hexagonal ditantalum nitride (P-31m, no. 162) was studied in Eliashberg theory (on r2SCAN's linear response, with PBEsol's spin-orbit correction), where its Sommerfeld coefficient γ (r2SCAN, SOC-corrected where applicable) equals 3.03 mJ/(mol K²), its superconducting transition temperature from anisotropic Eliashberg theory in r2SCAN, including any correction for spin-orbit coupling equals 0.5 K, its λ equals 0.419, its r2SCAN superconducting transition temperature from isotropic Eliashberg theory including any spin-orbit correction equals 0.5 K, its clean-limit λL (r2SCAN, SOC-corrected where applicable) equals 61 nm and its clean-limit coherence length (r2SCAN, with any SOC correction) equals 1055 nm. inverse perovskite La3InO was studied in r2SCAN with the coupling to phonons, where its Sommerfeld coefficient γ (r2SCAN, SOC-corrected where applicable) equals 7.88 mJ/(mol K²).